Simulation summary

According to DFT (PBEsol), Pt$_5$TlAs (space group P4/mmm, no. 123) (r2SCAN structure) has a ballistic-limit conductance per cross-sectional area, current crossing the (001) plane of 0.228 ×10¹⁵ S/m², a ballistic-limit conductance per cross-sectional area, current crossing the (100) plane of 0.181 ×10¹⁵ S/m², a ballistic-limit conductance per cross-sectional area, current crossing the (110) plane of 0.193 ×10¹⁵ S/m², a ballistic-limit conductance per cross-sectional area, current crossing the (101) plane of 0.206 ×10¹⁵ S/m² and a ballistic-limit conductance per cross-sectional area, current crossing the (111) plane of 0.204 ×10¹⁵ S/m².
According to DFT (r2SCAN), an In atom (with a share of the trapped electrons; neighbours O at 2.07, 2.15, 2.16 and 2.19 Å; nearest metal In at 2.87 Å; 2.19 Å from the defect) at an O vacancy (charge 0; the missing O was bonded to 4 In; nearest metals In at 1.8 Å, In at 2.2 Å, In at 2.3 Å, In at 2.4 Å and Ga at 3.6 Å) in amorphous In-Ga mixed oxide with a molar In-to-Ga ratio of 3:1 (remark: a learned potential made the glass) has a change in s-orbital occupation in the atomic sphere relative to the same atom in the defect-free structure of 0.08.